DFT results

Compound; Space group; System; Method; Result
CaZn5S4Te2; P3m1; -; HSE; calculated smallest direct gap 1.068 eV
HfSnPtSe6; R3; -2.4% biaxial strain in the (0001) plane; rVV10; calculated smallest direct gap 1.016 eV
Cs4Sn3PbSb4; P3m1; -2.4% biaxial strain in the (10-10) plane, other dimensions held; HSE; "calculated smallest direct gap 0.581 eV; energy relative to the unstrained structure 8.056 meV atom⁻¹; mean in-plane normal stress in the tension-positive convention -1.362 GPa"
B2GaInN4; I-42m, No. 121; under uniaxial strain of +1.6% in the [001] direction, other dimensions fixed; HSE; calculated smallest direct gap 3.122 eV
Be3HgS3Se; R3m, No. 160; -; r²SCAN; calculated smallest direct gap 1.623 eV
AlAsInSb; Pmm2, No. 25; biaxial ε∥ = -1.2%, (100) plane; WC; calculated smallest direct gap 0.308 eV
BiKSeTe; R3m, No. 160; -; mBEEF; calculated smallest direct gap 1.680 eV
H4TeY2; R-3m, No. 166; -; optB86b-vdW+SOC; calculated smallest direct gap 1.370 eV